YScCTe (space group P6₃mc) by r2SCAN => volume 20.4 A^3/atom
V₃PtB₄ (space group Pmmm) by optPBE-vdW => near-Fermi-level density of states (DOS, window half-width ≈ 0.2 eV) 0.843 states/eV per atom
P₄O₂S₂TeSe (space group Cm) by HSE06+D3(BJ) => volume 17.9 A^3/atom
SrZnSb (space group P6₃/mmc) by PBEsol => near-Fermi-level density of states (DOS, window half-width ≈ 0.2 eV) 0.533 states/eV per atom, Voigt–Reuss–Hill shear modulus 27.89 GPa, modulus of elasticity (Hill average) 69.16 GPa, C11 92.73 GPa, C12 37.48 GPa, C13 23.58 GPa
In₂Ga₂AlP₅ (space group R3m) by LDA => orientationally averaged effective hole mass (harmonic average) 0.203 m_e
Zr₂VC₂N (space group P3̄m1) by OFR2 => E_form -1.19 eV/atom
Nb6NiAu (space group Pm-3) by SevenNet-l3i5 (machine-learned potential) => longitudinal acoustic velocity (polycrystalline average) 5.106 km s⁻¹, transverse sound velocity v_t of the polycrystalline aggregate 2.202 km s⁻¹, Debye temperature Θ_D from the average sound velocity 285.8 K
OsGe (space group P213) by HSE06 => calculated band gap 0.94 eV